Calculated properties

With r2SCAN, we obtain for Li2ScGa [Fm-3m] a shear modulus of 45 GPa and a Young's modulus of 105 GPa.
Calculations on GeSb$_{4}$Se$_{4}$ [R$\bar{3}$m] with r2SCAN+rVV10 yield a shear modulus of 18 GPa and a Young's modulus of 45 GPa.
With PBEsol, we obtain for W$_{3}$Nb$_{6}$La$_{2}$NaTe$_{3}$O$_{36}$ [P$\bar{3}$m1] a shear modulus of 76 GPa and a Young's modulus of 169 GPa.
With r2SCAN, we obtain for CoNi$_{2}$Te$_{2}$ [R$\bar{3}$m] a shear modulus of 42 GPa and a Young's modulus of 107 GPa.